First-principles data

Task: estimate the DFT-r2SCAN result for Na2TlPSe4 (I-42m).
Answer: volume 28.3 Å³/atom

Q: What does DFT (LDA) give for 1T-GeI2 (+1.5% isotropic strain within the (0001) plane)?
A: The energy relative to the unstrained cell is 2.176 meV/atom and the mean in-plane stress, positive in tension is 0.731 GPa.